Computed values

[r2SCAN] Cu5F8 (copper fluoride) [C2/m]: formation energy per atom = -1.57 eV atom⁻¹
[r2SCAN+U] Ce3VO6 [R-3]: formation energy per atom = -3.45 eV atom⁻¹